Relaxed structures from a DFT study of Ba on Hf's site next to F on O's site in HfO2 (P21/c)

They can include metastable forms and reference structures, such as a clean host or a free molecule. Learned potentials proposed many of the starting structures, and made any amorphous part.

A periodic cell (BaFHf47O95, charge -3), relaxed in HSE06:
144
Lattice="-4.2489 10.3633 -5.2169 4.2489 10.3633 5.2169 11.0918 -5.1816 -5.2374" pbc="T T T"
O 6.088 6.563 -7.869
O 6.71 9.037 -7.751
O 6.502 3.687 -7.677
O 8.476 0.885 -7.045
O 3.348 5.997 -7.041
O 8.47 11.253 -7.033
O 8.604 6.067 -6.864
Hf 5.115 4.964 -6.779
Hf 5.108 10.11 -6.77
Hf 7.33 2.392 -6.288
Hf 2.214 7.543 -6.346
Hf 7.318 7.493 -6.346
O 3.96 8.587 -6.066
O 8.991 -1.684 -6.029
O 3.903 3.451 -6.018
O -1.263 8.628 -5.99
O 9.025 8.653 -6.035
O 8.918 3.605 -5.791
O 10.77 -3.831 -5.51
O 0.652 6.432 -5.351
O 10.821 11.539 -5.356
O 5.755 1.267 -5.349
O 10.826 1.297 -5.347
O 5.754 6.414 -5.314
O 10.883 6.423 -5.306
O 5.701 11.598 -5.335
O 0.621 11.695 -5.347
O 1.265 9.048 -5.196
O 6.212 3.926 -5.088
O 6.229 9.101 -5.127
O 8.055 1.695 -4.387
O 2.951 6.891 -4.438
O 8.032 6.926 -4.378
O 2.884 12.08 -4.409
O 8.011 12.054 -4.438
Hf 9.825 -2.437 -4.151
Hf -0.375 8.007 -4.185
Hf 4.641 8.001 -4.153
Hf 9.709 13.138 -4.156
Hf -0.442 13.239 -4.156
Hf 4.662 2.811 -4.137
Hf 9.747 2.832 -4.101
Hf 9.755 7.986 -4.141
Hf 4.604 13.133 -4.137
Ba -2.987 10.353 -3.913
Hf 6.886 0.193 -3.685
Hf 11.986 0.232 -3.715
Hf 1.779 5.4 -3.705
Hf 6.871 5.403 -3.698
Hf 11.977 5.413 -3.703
Hf 1.587 10.535 -3.703
Hf 6.85 10.557 -3.707
Hf 11.992 10.578 -3.735
Hf 6.87 15.75 -3.711
O 8.606 -0.905 -3.423
O 3.511 4.34 -3.447
O 3.453 9.489 -3.436
O 8.576 9.482 -3.416
O 3.487 14.685 -3.436
O 8.556 14.656 -3.438
O 8.554 4.305 -3.329
F -1.748 8.517 -2.761
O 10.403 11.616 -2.777
O 5.312 1.325 -2.721
O 10.411 1.323 -2.723
O 0.237 6.494 -2.725
O 5.32 6.539 -2.731
O 10.391 6.509 -2.727
O 5.303 11.687 -2.735
O 0.177 11.8 -2.655
O 5.299 16.88 -2.743
O 5.787 -1.341 -2.52
O 5.799 3.847 -2.507
O 0.679 3.865 -2.514
O 10.872 3.855 -2.502
O 5.78 9.038 -2.516
O 10.89 9.005 -2.51
O 5.775 14.192 -2.499
O 0.7 14.265 -2.489
O 0.778 9.003 -2.437
O 7.625 0.835 -1.8
O 2.538 6.066 -1.818
O 7.596 6.059 -1.772
O 12.704 6.074 -1.846
O 2.473 11.231 -1.808
O 7.618 11.235 -1.82
O 2.532 16.405 -1.847
O 2.456 0.84 -1.714
Hf 4.176 10.161 -1.567
Hf -0.905 4.981 -1.525
Hf 4.264 4.995 -1.547
Hf 9.315 4.974 -1.501
Hf -0.841 10.143 -1.453
Hf 9.352 10.165 -1.549
Hf -0.912 15.322 -1.526
Hf 4.232 15.329 -1.54
Hf 4.201 -0.214 -1.427
Hf 1.34 2.445 -1.096
Hf 6.447 2.356 -1.097
Hf 11.509 2.373 -1.095
Hf 1.332 7.535 -1.085
Hf 6.441 7.589 -1.091
Hf 11.559 7.569 -1.087
Hf 6.449 12.738 -1.089
Hf 1.329 12.757 -1.086
Hf 1.292 17.877 -1.116
O 3.123 3.488 -0.911
O 8.154 3.44 -0.806
O 13.101 3.541 -0.81
O 3.062 8.64 -0.803
O 8.153 8.672 -0.797
O 3.061 13.826 -0.819
O 4.879 6.473 -0.118
O 9.984 6.455 -0.114
O 4.878 11.627 -0.144
O 0.033 19.239 -0.12
O 10.42 3.92 0.117
O 0.219 3.996 0.08
O 5.396 3.978 0.086
O 0.254 9.099 0.138
O 5.366 9.132 0.089
O 10.463 9.119 0.1
O 0.254 14.252 0.124
O 5.365 14.289 0.109
O 2.078 17.193 0.712
O 2.026 2.147 0.8
O 2.065 6.931 0.812
O 7.181 6.934 0.801
O 12.301 6.894 0.79
O 2.089 12.077 0.799
O 7.184 12.086 0.822
Hf 3.798 8.007 1.068
Hf 8.897 8.016 1.091
Hf 3.801 13.165 1.076
Hf 6.019 5.414 1.512
Hf 6.006 10.571 1.529
O 2.687 4.458 1.764
O 2.595 9.492 1.801
O 2.61 14.652 1.816
O 7.717 9.493 1.858
O 4.457 11.699 2.435
O 4.451 6.542 2.488
O 4.931 9.046 2.66
Hf 3.325 10.143 3.673

A periodic cell (BaFHf47O95, charge -2, net moment 1 μB), relaxed in HSE06:
144
Lattice="-4.2489 10.3633 -5.2169 4.2489 10.3633 5.2169 11.0918 -5.1816 -5.2374" pbc="T T T"
O 6.09 6.567 -7.862
O 6.503 3.686 -7.674
O 6.71 9.038 -7.749
O 8.489 0.903 -7.057
O 3.346 6.001 -7.033
O 8.477 11.253 -7.036
Hf 5.115 4.965 -6.775
O 8.597 6.054 -6.823
Hf 5.108 10.113 -6.768
Hf 7.315 2.381 -6.29
Hf 2.221 7.543 -6.344
Hf 7.313 7.502 -6.334
O 3.947 8.598 -6.056
O 8.986 -1.673 -6.022
O 3.904 3.453 -6.017
O -1.28 8.682 -5.953
O 9.026 8.651 -6.031
O 8.938 3.569 -5.812
O 10.77 -3.826 -5.511
O 10.836 1.299 -5.353
O 0.649 6.426 -5.355
O 10.835 11.542 -5.354
O 5.751 1.264 -5.346
O 5.746 6.417 -5.307
O 10.882 6.426 -5.292
O 0.611 11.65 -5.337
O 5.704 11.599 -5.335
O 1.212 9.058 -5.181
O 6.216 3.926 -5.09
O 6.225 9.099 -5.127
O 8.053 1.689 -4.386
O 2.938 6.904 -4.43
O 8.023 6.937 -4.362
O 2.889 12.08 -4.408
O 8.013 12.055 -4.436
Hf -0.367 7.942 -4.198
Hf 4.649 7.991 -4.152
Hf 9.711 13.14 -4.152
Hf -0.44 13.235 -4.16
Hf 9.823 -2.432 -4.149
Hf 4.662 2.81 -4.141
Hf 9.747 2.814 -4.091
Hf 9.75 7.993 -4.13
Hf 4.62 13.14 -4.14
Ba -3.02 10.385 -3.889
Hf 6.889 0.189 -3.686
Hf 11.992 0.228 -3.718
Hf 1.787 5.387 -3.704
Hf 6.873 5.4 -3.696
Hf 11.985 5.415 -3.682
Hf 1.659 10.548 -3.701
Hf 6.85 10.559 -3.708
Hf 11.992 10.573 -3.732
Hf 6.874 15.751 -3.711
O 8.604 -0.907 -3.416
O 3.514 4.343 -3.448
O 3.455 9.491 -3.434
O 8.576 9.489 -3.416
O 3.483 14.678 -3.436
O 8.56 14.66 -3.434
O 8.565 4.309 -3.346
F -1.717 8.616 -2.819
O 10.406 11.616 -2.771
O 5.307 1.319 -2.722
O 10.414 1.316 -2.723
O 0.239 6.498 -2.729
O 5.317 6.536 -2.727
O 10.393 6.512 -2.72
O 0.137 11.722 -2.69
O 5.299 11.686 -2.736
O 5.301 16.876 -2.741
O 5.782 -1.347 -2.519
O 5.8 3.84 -2.508
O 10.873 3.85 -2.497
O 0.68 3.869 -2.515
O 0.71 9.035 -2.462
O 5.775 9.035 -2.516
O 10.892 9.01 -2.509
O 0.696 14.232 -2.492
O 5.775 14.191 -2.503
O 2.538 16.419 -1.851
O 7.618 0.834 -1.796
O 7.591 6.045 -1.77
O 2.533 6.066 -1.816
O 12.712 6.078 -1.84
O 2.474 11.235 -1.821
O 7.613 11.232 -1.818
O 2.469 0.851 -1.742
Hf 4.194 10.161 -1.557
Hf 4.207 -0.216 -1.486
Hf -0.906 4.979 -1.52
Hf 4.265 4.993 -1.545
Hf 9.316 4.971 -1.504
Hf 9.346 10.162 -1.547
Hf -0.911 15.32 -1.524
Hf 4.229 15.32 -1.547
Hf -0.85 10.143 -1.371
Hf 1.342 2.444 -1.105
Hf 6.443 2.357 -1.096
Hf 11.517 2.371 -1.095
Hf 1.336 7.543 -1.092
Hf 6.442 7.581 -1.093
Hf 11.558 7.572 -1.084
Hf 1.326 12.75 -1.087
Hf 6.452 12.739 -1.09
Hf 1.29 17.882 -1.114
O 3.129 3.483 -0.913
O 8.155 3.431 -0.812
O 13.108 3.54 -0.805
O 3.047 8.654 -0.807
O 8.155 8.661 -0.805
O 3.048 13.826 -0.819
O 4.876 6.468 -0.116
O 9.984 6.452 -0.113
O 4.877 11.625 -0.145
O 0.043 19.246 -0.11
O 10.422 3.921 0.116
O 0.223 3.994 0.081
O 5.399 3.967 0.087
O 5.358 9.127 0.084
O 10.461 9.116 0.101
O 0.254 14.248 0.124
O 5.359 14.288 0.105
O 0.249 9.103 0.154
O 2.098 17.185 0.71
O 2.035 2.139 0.789
O 2.064 6.933 0.8
O 7.181 6.926 0.796
O 12.301 6.896 0.792
O 2.09 12.071 0.791
O 7.184 12.085 0.817
Hf 3.796 8.003 1.069
Hf 8.901 8 1.081
Hf 3.796 13.166 1.076
Hf 6.019 5.413 1.511
Hf 6 10.575 1.521
O 2.692 4.452 1.763
O 2.597 9.488 1.809
O 7.716 9.485 1.843
O 2.608 14.649 1.822
O 4.457 11.699 2.433
O 4.453 6.536 2.49
O 4.934 9.042 2.661
Hf 3.331 10.142 3.678

A periodic cell (BaFHf47O95, charge -1), relaxed in HSE06:
144
Lattice="-4.2489 10.3633 -5.2169 4.2489 10.3633 5.2169 11.0918 -5.1816 -5.2374" pbc="T T T"
Hf 7.726 5.427 -8.911
O 6.153 6.538 -7.893
O 6.643 3.85 -7.734
O 6.641 9.037 -7.703
O 8.421 0.894 -7.053
O 3.363 6.011 -7.011
O 8.471 11.236 -7.025
O 8.422 5.985 -6.945
Hf 5.074 10.155 -6.754
Hf 5.095 4.965 -6.747
Hf 7.277 2.402 -6.313
Hf 2.228 7.518 -6.291
Hf 7.294 7.562 -6.313
O 8.99 -1.736 -6.056
O 9.024 8.628 -6.07
O 3.925 3.436 -6.017
O 9.013 3.451 -6.039
O -1.155 8.611 -6.039
O 3.931 8.621 -6.037
O 10.826 1.348 -5.381
O 5.756 11.622 -5.353
O 10.839 11.623 -5.365
O 5.725 1.267 -5.328
O 0.642 6.416 -5.33
O 5.729 6.432 -5.322
O 10.825 6.447 -5.346
O 0.665 11.537 -5.3
O 10.699 -4.027 -5.211
O 6.216 3.929 -5.12
O 1.148 9.06 -5.111
O 6.22 9.118 -5.113
O 11.101 -1.06 -5.04
O 8.039 1.734 -4.423
O 2.95 6.917 -4.395
O 8.02 6.951 -4.393
O 2.957 12.082 -4.41
O 8.046 12.113 -4.42
Hf 9.771 2.812 -4.165
Hf 9.758 7.989 -4.154
O -2.074 12.043 -4.161
Hf 4.663 13.164 -4.158
Hf 9.776 13.193 -4.163
Hf 9.74 -2.381 -4.14
Hf 4.636 2.804 -4.122
Hf -0.474 7.996 -4.127
Hf 4.677 7.989 -4.144
Hf -0.411 13.16 -4.077
Hf 6.881 0.234 -3.703
Hf 11.954 0.246 -3.705
Hf 1.732 5.396 -3.715
Hf 6.887 5.396 -3.718
Hf 11.985 5.39 -3.712
Hf 1.78 10.568 -3.685
Hf 6.883 10.589 -3.716
Hf 11.934 10.583 -3.734
Hf 6.874 15.753 -3.713
O 8.612 4.344 -3.456
O 8.563 -0.86 -3.409
O 3.451 4.302 -3.404
O -1.646 9.465 -3.39
O 3.503 9.497 -3.437
O 8.602 9.526 -3.449
O 3.541 14.699 -3.419
O 8.6 14.69 -3.427
O 5.318 11.698 -2.756
O 5.276 1.32 -2.704
O 10.403 1.346 -2.738
O 0.443 4.076 -2.75
O 5.332 6.53 -2.734
O 10.416 6.517 -2.743
O 0.186 6.593 -2.719
O 0.243 11.686 -2.68
O 10.379 11.716 -2.735
O 5.319 16.874 -2.727
O 5.836 -1.369 -2.501
O 10.904 3.844 -2.524
O 5.818 3.855 -2.537
O 5.807 9.027 -2.513
O 10.863 9.029 -2.513
O 0.694 9.057 -2.504
O 0.672 14.216 -2.484
O 5.821 14.195 -2.524
F 2.526 0.556 -1.798
O 7.589 0.866 -1.8
O 2.454 5.954 -1.758
O 7.61 6.025 -1.808
O 12.724 6.049 -1.826
O 2.533 11.239 -1.811
O 7.602 11.214 -1.796
O 2.526 16.41 -1.794
Hf 4.228 10.142 -1.557
Hf 4.367 -0.314 -1.518
Hf -0.988 5.012 -1.541
Hf 4.278 5.003 -1.537
Hf 9.337 4.958 -1.546
Hf -0.91 10.149 -1.519
Hf 9.333 10.159 -1.536
Hf -0.905 15.333 -1.541
Hf 4.247 15.322 -1.54
Ba 1.393 2.58 -1.163
Hf 6.414 2.406 -1.063
Hf 11.563 2.391 -1.1
Hf 6.46 7.549 -1.107
Hf 1.317 7.562 -1.105
Hf 11.543 7.557 -1.113
Hf 1.314 12.727 -1.085
Hf 6.443 12.745 -1.104
Hf 1.337 17.919 -1.089
O 8.201 3.419 -0.851
O 3.56 3.351 -0.791
O 13.285 3.473 -0.826
O 3.064 8.619 -0.831
O 8.172 8.627 -0.84
O 3.038 13.828 -0.821
O 4.901 11.601 -0.183
O 4.88 6.446 -0.114
O 9.971 6.427 -0.138
O 5.379 14.266 0.048
O 10.485 3.932 0.086
O 0.241 9.13 0.095
O 5.355 9.088 0.078
O 10.463 9.123 0.097
O 0.21 14.293 0.094
O 0.291 19.446 0.097
O 5.611 3.951 0.183
O 2.046 6.92 0.802
O 7.195 6.917 0.786
O 12.232 6.941 0.813
O 2.049 12.063 0.774
O 2.07 17.249 0.798
O 7.15 12.086 0.87
Hf 3.746 13.182 1.045
Hf 3.765 7.97 1.083
Hf 8.92 7.977 1.059
Hf 5.97 10.509 1.422
Hf 6.048 5.408 1.53
O 2.613 4.342 1.747
O 2.588 9.459 1.804
O 7.773 9.486 1.775
O 2.431 14.6 1.805
O 4.387 11.57 2.317
O 4.445 6.514 2.496
O 4.944 9.012 2.692
Hf 3.378 10.177 3.696

A periodic cell (BaFHf47O95, charge +2, net moment 1 μB), relaxed in HSE06:
144
Lattice="-4.2489 10.3633 -5.2169 4.2489 10.3633 5.2169 11.0918 -5.1816 -5.2374" pbc="T T T"
O 6.113 6.545 -7.874
O 6.518 3.67 -7.674
O 6.7 9.037 -7.745
O 8.492 11.276 -7.054
O 8.467 0.866 -7.045
O 3.361 6.022 -7.044
O 8.563 6.08 -6.864
Hf 5.116 4.971 -6.767
Hf 5.09 10.104 -6.777
Hf 2.253 7.554 -6.357
Hf 7.287 2.342 -6.277
Hf 7.276 7.527 -6.319
O 9.033 -1.713 -6.057
O 3.91 3.466 -6.002
O 9.007 3.471 -6.037
O 3.929 8.613 -6.043
O 9.003 8.661 -6.006
O -1.383 8.775 -5.906
O 10.845 1.251 -5.351
O 0.675 6.355 -5.411
O 5.703 11.597 -5.361
O 10.926 14.064 -5.379
O 5.736 1.236 -5.318
O 5.729 6.421 -5.298
O 10.82 11.544 -5.342
O 0.604 11.63 -5.312
O 10.898 6.492 -5.235
O 6.236 3.917 -5.094
O 1.072 9.047 -5.138
O 6.206 9.094 -5.124
O 7.996 12.052 -4.468
O 8.048 1.709 -4.392
O 2.922 6.903 -4.431
O 8.022 6.928 -4.374
Hf -0.443 7.666 -4.418
O 2.918 12.115 -4.431
F -2.157 12.371 -4.367
Hf 4.665 13.161 -4.162
Hf 9.832 -2.452 -4.142
Hf 4.671 2.796 -4.144
Hf 9.75 2.798 -4.126
Hf 4.65 7.974 -4.137
Hf 9.729 8.003 -4.111
Hf -0.32 13.279 -4.108
Hf 9.658 13.078 -4.039
Ba -2.987 10.182 -3.849
Hf 6.892 0.178 -3.693
Hf 11.989 0.191 -3.712
Hf 1.824 5.367 -3.7
Hf 6.871 5.397 -3.697
Hf 11.996 5.417 -3.67
Hf 6.838 10.544 -3.702
Hf 11.941 10.541 -3.709
Hf 1.767 10.628 -3.741
Hf 6.885 15.756 -3.719
O 3.486 14.692 -3.458
O 8.61 -0.917 -3.434
O 3.495 4.295 -3.397
O 8.623 4.345 -3.444
O 3.443 9.495 -3.446
O 8.565 9.492 -3.397
O 8.548 14.629 -3.408
O -0.581 9.229 -3.054
O 0.247 6.577 -2.758
O 5.291 11.684 -2.753
O 5.307 1.314 -2.71
O 10.41 1.316 -2.741
O 5.297 6.516 -2.715
O 10.411 6.522 -2.697
O 10.38 11.607 -2.729
O 0.16 11.758 -2.689
O 5.312 16.873 -2.747
O 5.787 -1.343 -2.51
O 5.8 3.836 -2.499
O 10.907 3.836 -2.489
O 0.668 3.88 -2.529
O 5.76 9.026 -2.514
O 10.899 9.027 -2.511
O 5.788 14.183 -2.535
O 0.716 14.264 -2.491
O 0.706 9.203 -2.394
O 7.611 0.825 -1.802
O 2.488 0.894 -1.753
O 2.512 6.028 -1.8
O 7.594 6.029 -1.781
O 12.735 6.089 -1.839
O 7.614 11.241 -1.831
O 2.486 11.251 -1.847
O 2.534 16.463 -1.776
Hf 4.203 10.169 -1.551
Hf 4.246 15.282 -1.602
Hf 4.218 -0.203 -1.53
Hf -0.929 4.971 -1.525
Hf 4.259 4.973 -1.523
Hf 9.334 4.982 -1.53
Hf 9.316 10.142 -1.52
Hf -0.926 15.303 -1.502
Hf 1.327 2.474 -1.173
Hf -0.911 10.266 -1.233
Hf 1.208 17.897 -1.154
Hf 11.463 2.318 -1.129
Hf 6.467 2.366 -1.125
Hf 6.437 7.563 -1.097
Hf 11.549 7.577 -1.078
Hf 6.463 12.74 -1.095
Hf 1.344 12.765 -1.076
Hf 1.348 7.485 -1.04
O 8.188 3.422 -0.854
O 3.095 3.476 -0.79
O 13.149 3.614 -0.836
O 8.145 8.646 -0.797
O 2.995 8.665 -0.825
O 3.06 13.824 -0.847
O -0.182 1.34 -0.237
O 9.989 6.439 -0.112
O 4.873 6.455 -0.108
O 4.883 11.627 -0.148
O 0.275 3.935 0.09
O 10.473 3.913 0.089
O 5.416 3.962 0.112
O 5.336 9.122 0.08
O 10.471 9.094 0.102
O 0.246 14.259 0.12
O 5.374 14.282 0.086
O 0.232 9.11 0.184
O 2.081 6.886 0.788
O 7.175 6.936 0.808
O 12.333 6.872 0.769
O 2.109 12.084 0.788
O 7.198 12.071 0.801
O 1.916 17.413 0.852
Hf 3.799 13.19 1.036
Hf 3.79 8.014 1.058
Hf 8.909 7.982 1.079
Hf 6.033 5.446 1.524
Hf 6.024 10.576 1.497
O 2.646 14.752 1.744
O 2.65 4.336 1.807
O 2.619 9.513 1.79
O 7.717 9.476 1.846
O 4.478 11.734 2.428
O 4.432 6.541 2.486
O 4.94 9.058 2.675
Hf 3.381 10.274 3.616

A periodic cell (BaFHf47O95, charge +1), relaxed in HSE06:
144
Lattice="-4.2489 10.3633 -5.2169 4.2489 10.3633 5.2169 11.0918 -5.1816 -5.2374" pbc="T T T"
O 6.123 6.555 -7.867
O 6.525 3.686 -7.698
O 6.699 9.04 -7.746
O 8.466 0.87 -7.051
O 8.476 11.247 -7.056
O 3.361 6.021 -7.047
Hf 5.123 4.967 -6.788
O 8.557 6.077 -6.789
Hf 5.104 10.132 -6.779
Hf 2.265 7.558 -6.366
Hf 7.276 2.352 -6.307
Hf 7.269 7.54 -6.308
O 9.026 -1.707 -6.053
O 9.011 3.464 -6.053
O 3.938 8.623 -6.052
O 3.906 3.464 -6.013
O 9.009 8.655 -6.012
O -1.34 8.755 -5.925
O 10.884 -3.859 -5.464
O 10.843 1.252 -5.358
O 0.69 6.352 -5.419
O 10.83 11.549 -5.361
O 5.699 11.611 -5.354
O 5.73 1.247 -5.334
O 5.721 6.425 -5.301
O 0.594 11.63 -5.317
O 10.901 6.493 -5.227
O 6.23 3.923 -5.11
O 1.093 9.056 -5.142
O 6.207 9.107 -5.126
O 8.036 1.719 -4.403
O 2.922 6.91 -4.434
Hf -0.423 7.665 -4.424
O 2.909 12.115 -4.44
O 7.997 12.059 -4.448
F -2.184 12.412 -4.361
O 7.996 6.963 -4.343
Hf 4.668 2.797 -4.156
Hf 9.686 13.139 -4.158
Hf 4.665 13.157 -4.172
Hf 9.831 -2.456 -4.144
Hf 9.741 2.801 -4.127
Hf 4.65 7.982 -4.142
Hf 9.726 8.008 -4.112
Hf -0.326 13.285 -4.118
Ba -2.925 10.212 -3.815
Hf 6.899 0.182 -3.704
Hf 11.98 0.195 -3.71
Hf 1.824 5.364 -3.706
Hf 6.859 5.404 -3.705
Hf 12 5.415 -3.65
Hf 11.935 10.55 -3.715
Hf 1.764 10.63 -3.746
Hf 6.842 10.567 -3.711
Hf 6.881 15.757 -3.729
O 8.604 4.355 -3.461
O 3.484 14.686 -3.463
O 8.616 -0.903 -3.439
O 3.498 4.303 -3.409
O 3.441 9.501 -3.449
O 8.569 9.509 -3.411
O 8.562 14.661 -3.431
O -0.558 9.217 -3.044
O 10.41 1.325 -2.754
O 0.253 6.571 -2.762
O 10.383 11.623 -2.756
O 5.312 16.878 -2.755
O 5.306 1.315 -2.722
O 5.286 6.521 -2.718
O 10.403 6.527 -2.7
O 5.283 11.689 -2.749
O 0.143 11.751 -2.692
O 5.789 -1.341 -2.519
O 5.794 3.837 -2.51
O 10.866 3.85 -2.507
O 0.669 3.878 -2.527
O 5.754 9.029 -2.517
O 10.897 9.027 -2.517
O 5.79 14.183 -2.535
O 0.717 14.257 -2.499
O 0.729 9.197 -2.39
O 2.483 11.258 -1.853
O 7.608 0.83 -1.808
O 2.513 6.03 -1.804
O 7.578 6.025 -1.781
O 12.732 6.085 -1.827
O 7.596 11.228 -1.817
O 2.544 16.454 -1.793
O 2.484 0.883 -1.742
Hf 4.203 10.17 -1.553
Hf 4.242 15.279 -1.606
Hf 4.222 -0.204 -1.54
Hf -0.934 4.968 -1.528
Hf 4.253 4.969 -1.526
Hf 9.322 4.984 -1.536
Hf 9.319 10.158 -1.539
Hf -0.93 15.311 -1.512
Hf 1.293 2.448 -1.176
Hf -0.904 10.263 -1.223
Hf 6.461 2.367 -1.133
Hf 11.518 2.379 -1.117
Hf 6.435 7.569 -1.104
Hf 11.551 7.574 -1.085
Hf 6.458 12.74 -1.095
Hf 1.341 12.767 -1.074
Hf 1.217 17.914 -1.147
Hf 1.347 7.482 -1.039
O 8.17 3.424 -0.866
O 3.088 3.467 -0.806
O 13.118 3.534 -0.815
O 8.15 8.645 -0.813
O 2.99 8.672 -0.822
O 3.057 13.822 -0.842
O 9.984 6.449 -0.121
O 4.871 6.455 -0.113
O 4.877 11.624 -0.144
O 0.037 19.272 -0.094
O 0.265 3.932 0.087
O 10.43 3.933 0.092
O 5.41 3.963 0.104
O 5.332 9.123 0.078
O 10.468 9.107 0.093
O 0.246 14.263 0.115
O 5.369 14.277 0.091
O 0.231 9.109 0.185
O 2.08 6.883 0.785
O 7.175 6.941 0.8
O 12.317 6.892 0.777
O 2.11 12.072 0.784
O 7.188 12.079 0.81
O 1.966 17.361 0.832
Hf 3.79 8.01 1.06
Hf 8.909 7.99 1.068
Hf 3.796 13.177 1.051
Hf 6.037 5.449 1.523
Hf 6.003 10.581 1.508
O 2.657 4.347 1.793
O 2.601 9.482 1.817
O 7.713 9.482 1.838
O 2.634 14.729 1.758
O 4.468 11.725 2.44
O 4.437 6.54 2.482
O 4.928 9.048 2.662
Hf 3.334 10.148 3.694

A periodic cell (BaFHf47O95, net moment 1 μB), relaxed in HSE06:
144
Lattice="-4.2489 10.3633 -5.2169 4.2489 10.3633 5.2169 11.0918 -5.1816 -5.2374" pbc="T T T"
Ba 7.992 5.114 -9.031
O 6.097 6.563 -7.853
O 6.481 3.662 -7.671
O 6.705 9.033 -7.746
O 8.468 0.861 -7.046
O 3.341 6.009 -7.033
O 8.48 11.243 -7.049
Hf 5.1 4.962 -6.767
O 8.597 6.075 -6.792
Hf 5.108 10.118 -6.771
Hf 7.281 2.344 -6.302
Hf 7.297 7.516 -6.306
Hf 2.238 7.555 -6.348
O 9.025 3.44 -6.059
O 3.938 8.609 -6.052
O 9.017 -1.702 -6.042
O 3.904 3.457 -6.007
O -1.286 8.692 -5.984
O 9.017 8.657 -6.012
O 10.848 -3.837 -5.489
O 0.666 6.394 -5.381
O 10.841 11.539 -5.35
O 5.73 1.242 -5.331
O 10.853 1.248 -5.348
O 5.73 6.413 -5.296
O 10.913 6.461 -5.265
O 0.591 11.625 -5.311
O 5.701 11.598 -5.349
O 6.23 3.915 -5.096
O 1.121 9.071 -5.146
O 6.216 9.096 -5.126
O 8.039 1.71 -4.402
O 2.928 6.913 -4.424
O 8.001 12.049 -4.447
O 2.902 12.095 -4.423
F -2.162 12.413 -4.38
O 8.002 6.954 -4.34
Hf -0.416 7.794 -4.293
Hf 4.648 13.144 -4.156
Hf 9.682 13.124 -4.16
Hf 9.816 -2.44 -4.143
Hf 4.667 2.797 -4.142
Hf 9.746 2.797 -4.133
Hf 4.656 7.982 -4.142
Hf 9.744 7.989 -4.127
Hf -0.31 13.278 -4.116
Hf 6.894 0.182 -3.698
Hf 11.991 0.199 -3.709
Hf 1.808 5.381 -3.707
Hf 6.863 5.396 -3.698
Hf 11.992 5.411 -3.673
Hf 1.73 10.584 -3.703
Hf 6.85 10.552 -3.709
Hf 11.956 10.552 -3.72
Hf 6.874 15.748 -3.722
O 3.495 14.686 -3.451
O 8.614 -0.901 -3.434
O 3.498 4.314 -3.418
O 8.595 4.332 -3.446
O 3.477 9.512 -3.449
O 8.582 9.496 -3.415
O 8.562 14.663 -3.435
O -0.894 9.455 -3.268
O 10.412 1.319 -2.75
O 10.393 11.609 -2.759
O 5.31 1.314 -2.716
O 0.23 6.547 -2.735
O 5.294 6.52 -2.715
O 10.401 6.512 -2.711
O 5.304 11.686 -2.743
O 0.208 11.789 -2.684
O 5.307 16.878 -2.748
O 5.793 -1.345 -2.517
O 5.79 3.83 -2.5
O 10.867 3.842 -2.508
O 0.675 3.873 -2.524
O 5.779 9.021 -2.516
O 10.905 9.011 -2.521
O 5.79 14.184 -2.521
O 0.723 14.268 -2.495
O 0.895 9.137 -2.332
O 7.614 0.824 -1.805
O 2.515 6.033 -1.808
O 7.583 6.015 -1.774
O 12.726 6.077 -1.835
O 7.609 11.223 -1.813
O 2.522 11.263 -1.828
O 2.536 16.423 -1.798
O 2.481 0.87 -1.735
Hf 4.215 10.161 -1.551
Hf 4.248 15.303 -1.573
Hf 4.219 -0.213 -1.527
Hf -0.923 4.969 -1.52
Hf 4.249 4.97 -1.529
Hf 9.323 4.968 -1.531
Hf 9.331 10.147 -1.544
Hf -0.916 15.312 -1.511
Hf -0.844 10.187 -1.329
Hf 1.298 2.445 -1.178
Hf 6.46 2.348 -1.113
Hf 11.511 2.37 -1.116
Hf 6.442 7.564 -1.099
Hf 11.555 7.564 -1.088
Hf 6.458 12.735 -1.093
Hf 1.351 12.76 -1.074
Hf 1.258 17.909 -1.133
Hf 1.357 7.505 -1.046
O 8.166 3.416 -0.852
O 3.094 3.465 -0.817
O 13.104 3.534 -0.813
O 3.051 8.643 -0.807
O 8.164 8.631 -0.818
O 3.068 13.827 -0.829
O 4.882 6.446 -0.108
O 9.986 6.44 -0.122
O 4.887 11.621 -0.141
O 0.024 19.247 -0.117
O 0.268 3.931 0.089
O 10.425 3.92 0.1
O 5.415 3.956 0.108
O 5.364 9.12 0.085
O 10.474 9.103 0.094
O 0.257 14.255 0.116
O 5.376 14.286 0.097
O 0.237 9.094 0.182
O 2.09 6.89 0.803
O 7.181 6.943 0.809
O 12.31 6.89 0.783
O 2.113 12.072 0.796
O 7.187 12.087 0.819
O 2.002 17.344 0.828
Hf 3.807 8.001 1.068
Hf 8.914 7.991 1.071
Hf 3.8 13.176 1.054
Hf 6.045 5.44 1.53
Hf 6.01 10.575 1.509
O 2.664 4.344 1.793
O 2.605 9.481 1.81
O 7.734 9.501 1.819
O 2.636 14.709 1.776
O 4.473 11.721 2.438
O 4.448 6.539 2.492
O 4.94 9.048 2.661
Hf 3.327 10.136 3.678
